Computed values

polar orthorhombic (Pca21) Hf0.5Zr0.5O2 with Y on 6.25% of the cation sites, Sc on 6.25% of the cation sites and compensating vacancies on 3.12% of the O sites (stress-free, one quasi-random Hf14Zr14Y2Sc2O62 cell, single domain, axis 1 the long one and 3 along the polarization as counted from fluorite) was studied in r²SCAN+rVV10 (remark: not checked against measurements; the polar phase is strongly distorted), where its elastic constant C11 equals 286 GPa, its elastic constant C22 equals 422 GPa, its elastic constant C33 equals 420 GPa, its elastic constant C23 equals 139 GPa, its elastic constant C13 equals 95 GPa and its elastic constant C12 equals 127 GPa. a vacuum-separated Hf0.5Zr0.5O2 (-111) slab containing 5 cation layers and constructed from the monoclinic structure (space group P21/c) (alternating Hf and Zr planes, 6 H2O adsorbed per 44 Å² cell on each surface) was studied in one-shot HSE06 on r²SCAN+rVV10 orbitals and geometries (remark: this method missed its lab check; some molecules are loosely bound and turn easily; sensitive to the arrangement of H; the k-mesh can miss a band edge), where its depth of the bulk valence band maximum below the higher of the two surface vacuum levels equals 6.34 eV and its ionization energy (IE) from the bulk VBM to the lower of the two faces' vacuum levels equals 6.30 eV. An Au interstitial in C-type yttria was studied in DD-RSH-CAM (remark: a lower state may be missing; spin-orbit coupling matters here, and is left out; the carriers may be the host's own; less sure for a partly filled d or f shell; the host's gap may be too wide; this method missed its lab check), where its (3+/+) transition level above the valence band equals 2.19 eV and its (3+/+) transition level below the conduction band equals 4.89 eV. Within RPBE//rev-vdW-DF2, the reaction 9 AlH3(N(CH3)3)(g) + Co2(CO)8(g) → Co2Al9(s) + 9 N(CH3)3(g) + 8 CO(g) + 27/2 H2(g) (remark: this method missed its lab check, putting depositions too far uphill) is found to have a reaction energy (electronic) of 0.05 eV, a reaction free energy at 200 °C with each gas at 1 bar of -13.25 eV, a reaction free energy at 300 °C with each gas at 1 bar of -15.81 eV and a reaction free energy at 400 °C with each gas at 1 bar of -18.37 eV. An unsupported (110) film with a thickness of 0.89 nm, made of molybdenum (Mo) (Im-3m, no. 229) (4-atomic-layer film with current flowing along [001] at 300 K) was studied in DFT (r2SCAN) (remark: not checked against measurements), where its ballistic conductance per unit width for a Fermi level shift of -0.2 eV equals 18.2 G₀/nm, its ballistic conductance per unit width for a Fermi level shift of -0.1 eV equals 19.1 G₀/nm, its ballistic conductance per unit width for a Fermi level shift of +0.1 eV equals 20.3 G₀/nm and its ballistic conductance per unit width for a Fermi level shift of +0.2 eV equals 21.4 G₀/nm. the 180° domain wall parallel to (10-10) in Al0.546Sc0.454N (wurtzite, P6_3mc) (inversion boundary IDB* with zigzag structure, one sample of random alloy disorder on 216 sites) was studied in r²SCAN+rVV10 (remark: not checked against measurements), where its domain wall formation energy per unit area equals 181 mJ/m² and its average domain wall migration barrier per unit area for a one-step advance of a flat wall equals 201 mJ/m². The complex formed by a substitutional Bi dopant and a substitutional Sn dopant in diamond cubic silicon (charge +1, atom: Si with 3 Si at 2.33 to 2.34 Å and 1 Bi at 2.61 Å, 2.6 Å from the defect) was studied in r²SCAN ΔSCF (remark: such values missed their lab check; one k-point can split like atoms by about 0.3 eV; the frozen core may make Si's shifts 10 to 20% too large), where its Si 2p core-level shift (CLS) referenced to the ideal bulk crystal equals 0.49 eV, its initial-state contribution to the Si 2p core-level shift relative to the perfect crystal equals 0.58 eV and its final-state term of the Si 2p CLS (referenced to the defect-free bulk) equals -0.09 eV. sulfur replacing ruthenium at a Σ5 (310)[001] symmetrical tilt boundary in CsCl-structured RuAl (solute coverage of 3.55 nm⁻²) was studied in DFT (r2SCAN) (remark: the solute changed the boundary's structure), where its closest S-Al approach equals 2.25 Å, its closest S-Ru approach equals 2.27 Å and its additional expansion perpendicular to the boundary plane vs. the clean boundary equals 0.20 Å. the third intermediate in the aqueous cleavage of the Si-N bond of Si(NH2)3-N(SiH3)2 (a cluster model of silicon nitride) by H3PO4 with H3O⁺ (3 further explicit waters, etchant at 1 mol/L, its parts already together, associative path; at this point: adduct) was studied in ωB97M-V/SMD//B3LYP-D4, where its bond order (Wiberg) of the Si–N linkage to the departing fragment equals 0.66, its IAO atomic charge at the Si centre equals 1.70 e and its net atomic charge of the leaving N from IAO population analysis equals -1.33 e. A C interstitial in alpha-aluminum oxide (R-3c, no. 167) (charge +1, spin 1/2, about C1 symmetry, nucleus: O with 4 Al at 1.86 to 1.91 Å, 2.36 Å from the atom with the most spin) was studied in hybrid DFT (HSE06) (remark: this charge is never the stable one; the sign means little, as η is near 1), where its eQV_zz/h at the ¹⁷O nucleus equals 2.93 MHz and its EFG asymmetry (V_xx − V_yy)/V_zz equals 0.97. Within r²SCAN + SOC + Boltzmann transport with a constant mean free path, YCo2Si2 (yttrium cobalt silicide) (I4/mmm, no. 139) (structure optimized with r2SCAN) (remark: not checked against measurements) is found to have an orbital MR (B ⊥ I, Bλ = 100 T nm, three-axis average) of 0.54 %, an orbital MR (B ⊥ I, Bλ = 1000 T nm, three-axis average) of 18 %, an orbital Δρ/ρ (B ∥ I, three-axis average, Bℓ = 100 T nm) of 0.19 % and an orbital Δρ/ρ (B ∥ I, three-axis average, Bℓ = 1000 T nm) of 9.8 %. Al3Sc (L12, Cu3Au structure type), Σ5 (210)[001] symmetric tilt GB, Co on Al site (substitutional at an Al site 1.9 Å from the GB plane, one solute per 1.12 nm²) was studied in DFT (r2SCAN) (remark: not checked against measurements), where its ΔE_seg from a substitutional site in bulk Al3Sc (negative = attractive) equals -0.75 eV. The reaction PhNMe2 → C8H10N* + H* (by C-H scission; PhNMe2 = N,N-dimethylaniline) on clean Cu(111) (0.88 nm² periodic slab, gas held at 10 Pa) was studied in transition-state theory on optB88-vdW//r²SCAN+rVV10 (remark: r2SCAN+rVV10 missed its lab check on sticking probabilities), where its Arrhenius activation energy at 250 °C, relative to the adsorbed state equals 1.02 eV, its log k (base 10, k in s⁻¹) for the surface reaction from the adsorbed state at 250 °C equals 2.7, its common logarithm of the rate coefficient for the reverse process (per second) at 250 °C equals 8.6 and its decadic logarithm of the reaction probability per incident molecule at 250 °C equals -4.9. Within transition-state theory on rev-vdW-DF2//r²SCAN+rVV10, the reaction NH2* + BuNH2 → C4H10N* + NH3 (BuNH2 = butylamine) on amorphous Si3N4 film surface with NH2 and NH site densities of 4.3 and 4.3 nm⁻², respectively (1.16 nm² periodic slab, gas held at 10 Pa) (remark: this method missed its lab check on sticking probabilities; a higher saddle may lie on the way; its edge-sharing tetrahedra may be unusually reactive; one patch of a glass that a learned potential made; the slab has a lower form; with estimated vibrations) is found to have a log10 of net reaction events per site per second at 150 °C, disregarding competing reactions of -12.0, a log10 of net reaction events per site per second at 250 °C, disregarding competing reactions of -10.0, a log10 of net reaction events per site per second at 350 °C, disregarding competing reactions of -8.5 and a log10 of net reaction events per site per second at 450 °C, disregarding competing reactions of -7.5. Within r²SCAN ΔSCF, a N dopant on a Se site in 2H-tungsten diselenide (2H polytype, at the measured lattice, charge -1, atom: W with 1 N at 2.02 Å and 5 Se at 2.54 to 2.55 Å, 2.0 Å from the defect) (remark: such values missed their lab check, which had only other elements) is found to have a W 4f core-level shift (CLS) referenced to the ideal bulk crystal of -0.28 eV, an initial-state contribution to the W 4f core-level shift relative to the perfect crystal of -0.32 eV and a final-state term of the W 4f CLS (referenced to the defect-free bulk) of 0.04 eV. gas-phase HfF2Cl2 fragmenting into HfF2Cl and atomic chlorine was studied in r²SCAN-D4//ωB97X-D3(BJ) (remark: not checked against measurements), where its energy required to break the bond at T = 0 K equals 5.29 eV. Within r²SCAN on r²SCAN+rVV10 geometries, a free-standing (0001) film of 3 cation layers cut from wurtzite (P63mc) GaN (2×2 cell, with 3 × (F⁻ added on the positive face and H⁺ added on the negative face) per 35 Å² cell) (remark: not checked against measurements; rough, as the bare film leaves this phase) is found to have a formation energy per pair of surface charges from the clean film and HF (negative when energetically favoured) of -2.667 eV. The reaction thiophene → C4H4S* (with its ring open) on bare W(110) (1.13 nm² cell, gas at 10 Pa) was studied in transition-state theory on optB88-vdW//r²SCAN+rVV10 (remark: r2SCAN+rVV10 missed its lab check on sticking probabilities; the saddle may be that of another motion), where its Arrhenius activation energy at 250 °C, relative to the adsorbed state equals 0.07 eV, its log k (base 10, k in s⁻¹) for the surface reaction from the adsorbed state at 250 °C equals 12.1, its common logarithm of the rate coefficient for the reverse process (per second) at 250 °C equals -1.7 and its decadic logarithm of the reaction probability per incident molecule at 250 °C equals 0.0. Within PBE0-D3(BJ), the gas-phase reaction Al(CH3)2I → Al(CH3) + CH3I (remark: not checked against measurements) is found to have an enthalpy of reaction at 298 K of 320.4 kJ mol⁻¹ and a ΔS_rxn (298 K, 1 bar) of 126 J/(mol K). Within scalar-relativistic Hartree-Fock, a neutral Cd atom interacting with a neutral I atom in vacuum (lowest electronic state obtained, classical binary collision, repulsive part of the potential only, energy in the centre-of-mass frame) (remark: not checked against measurements) is found to have a transport cross section at 100 eV of 5.61 Å², a transport cross section at 300 eV of 3.66 Å², a transport cross section at 1000 eV of 2.08 Å² and a transport cross section at 3000 eV of 1.12 Å². an Cu atom inserted into amorphous CaMgSi2O6 (charge state +1, averaged over cells) was studied in PBEsol on r²SCAN geometries (remark: not checked against measurements; a learned potential made the glass), where its ΔE‡ for 10 Å migration from the lowest-energy site equals 1.39 eV. Within harmonic transition-state theory on rev-vdW-DF2, the reaction Ti(CH2)* → Ti* + CH2* on Al-terminated γ-TiAl(110) (remark: this method missed its lab check on barriers; the saddle has no imaginary mode on a rigid slab; the barrier may be too low, as DFT didn't follow the whole path) is found to have a log10 of the forward rate constant in s⁻¹ at 200 °C of 2.7, a log10 of the forward rate constant in s⁻¹ at 300 °C of 4.5, a log10 of the forward rate constant in s⁻¹ at 400 °C of 5.8 and a lg(k_rev/s⁻¹) at 300 °C, site-normalised, unit coverages of 7.1. An O atom (bonded to 3 Rh of the surface) of reacted N2O (split into N2 (on Rh) and O (on Rh)) on clean Rh(111) (surface concentration Γ = 1.01 nm⁻²) was studied in RPBE ΔSCF on r²SCAN+rVV10 geometries (remark: not checked against measurements; other products may be lower), where its O 1s binding energy shift relative to O bonded to N in gas-phase N2O (work function of the adsorbate-free surface added) equals -6.75 eV. An O atom (neighbours Ga at 1.89 Å (which has 5 O), Ga at 1.96 Å (4 O), Ga at 2.02 Å (4 O), In at 2.58 Å (5 O); H at 2.29 Å; 1.7 Å from the defect) at an O vacancy holding one H (charge 0; as H on metal; the missing O was bonded to 3 Ga; nearest metals Ga at 1.7 Å, Ga at 1.8 Å, Ga at 2.2 Å, Ga at 3.4 Å and Ga at 3.5 Å) in amorphous In-Ga mixed oxide with a molar In-to-Ga ratio of 1:5 was studied in HSE06 on r²SCAN geometries (remark: a learned potential made the glass; it may ionize in a larger cell; this form is never the stable one in HSE06), where its integrated s spin density within the atom's PAW sphere equals 0.015 electrons and its l = 1 projected spin population in the atom's PAW augmentation sphere equals 0.080 electrons. An O atom (bonded to 3 In and 1 Zn at 2.03 to 2.23 Å) in amorphous In-Zn mixed oxide with a molar In-to-Zn ratio of 1:1 (pristine structure from quench run 3) was studied in r²SCAN with semicore states (remark: such values missed their lab check; a learned potential made the glass), where its ¹⁷O NMR quadrupolar coupling parameter C_Q equals -2.94 MHz. a neutral Si atom interacting with a neutral Lu atom in vacuum (lowest electronic state obtained, classical binary collision, repulsive part of the potential only, energy in the centre-of-mass frame) was studied in scalar-relativistic CCSD(T) (remark: not checked against measurements), where its transport cross section at 100 eV equals 3.94 Å², its transport cross section at 300 eV equals 2.39 Å² and its transport cross section at 1000 eV equals 1.22 Å². Within CCSD(T)//ωB97X-D3(BJ), the gas-phase dissociative electron attachment e⁻ + n-C4H10 → CH3CHCH2CH3⁻ + H (parent molecule: butane) (remark: not checked against measurements) is found to have a minimum energy thermochemically required for the reaction at 0 K of 4.29 eV. An O atom (bonded to 2 In and 2 Ga; 3.24 Å from the defect) at an O vacancy (charge +2; the missing O was bonded to 2 In, 1 Ga and 1 Zn; nearest metals Zn at 1.9 Å, Ga at 2.0 Å, In at 2.4 Å, In at 2.6 Å and Ga at 3.3 Å) in In-Ga-Zn oxide (amorphous, 2:1:2 metal atomic ratio) was studied in DFT (r2SCAN) (remark: not checked against measurements; a learned potential made the glass; without the cell's charged background, about 0.2 eV higher per unit of positive charge; with the core hole its sign may differ), where its initial-state O 1s core-level binding energy shift relative to the O average in the defect-free film equals 0.12 eV and its initial-state O 1s core-level shift (CLS) from the same atom's binding energy in the pristine structure equals 0.61 eV. intermetallic CuAl (C2/m, no. 12) (0.2 at% Cu above stoichiometry, axes chosen so that β = 125°) was studied in PBEsol + transition-state theory with r²SCAN vibrations (remark: the same calculation in r2SCAN missed its lab check on diffusion in compounds; leaves out a mechanism that could be faster; a lower path may exist), where its local Arrhenius slope −k_B ∂ln D/∂(1/T) at 300 °C for net-transport, non-tracer D of whole formula units along c equals 1.78 eV, its log10 of the mass-transport (not tracer) diffusion coefficient of whole formula units in cm²/s at 100 °C along the c axis equals -25.8, its log10 of the mass-transport (not tracer) diffusion coefficient of whole formula units in cm²/s at 300 °C along the c axis equals -17.2 and its log10 of the mass-transport (not tracer) diffusion coefficient of whole formula units in cm²/s at 400 °C along the c axis equals -14.8. Within r²SCAN+rVV10, Y on free-standing 1L h-BN with an H-passivated single-ring hexavacancy, one H on each of its 6 edge atoms (in its adsorbed configuration) (remark: this method missed its lab check) is found to have a magnitude of z relative to the sheet midplane of 1.26 Å. Bis(cyclopentadienyl)dimethylhafnium adsorbed on a full inhibitor layer of (dimethylamino)trimethylsilane (bound by SiMe3(NMe2) + H* → SiC3H9* + C2H7N; 2.8 per nm²), less one molecule per cell, on non-crystalline SiO2 with 4.1 surface OH groups per square nanometer (1.45 nm² periodic slab, gas held at 10 Pa) was studied in transition-state theory on HSE06-D3(BJ)//r²SCAN+rVV10 (remark: not checked against measurements; one patch of a glass that a learned potential made; the slab has a lower form; with estimated vibrations), where its log₁₀ of the equilibrium fractional surface coverage of the undissociated molecule at 250 °C, reactions excluded equals -6.5. Within transition-state theory on r²SCAN+rVV10 (no better than guessing on published processes), the initial uptake of tetrakis(dimethylamido)zirconium after the inhibitor (dimethylamino)trimethylsilane (100 Pa; a layer with a one-molecule gap in each cell wherever it stays) on bare Cu(111) versus amorphous SiO2 with 4.1 OH per nm² (precursor at 10 Pa) (remark: this method missed its lab check on sticking probabilities; first steps on ideal surfaces, not a film's selectivity; one patch of a glass that a learned potential made; the slab has a lower form; this approach missed its lab check on selectivity; uptake on Cu(111) may be too high; uptake on SiO2 is rough) is found to have a log10 of the Cu(111)/SiO2 uptake rate ratio at 150 °C of 3.8 and a log10 of the Cu(111)/SiO2 uptake rate ratio at 250 °C of 4.8.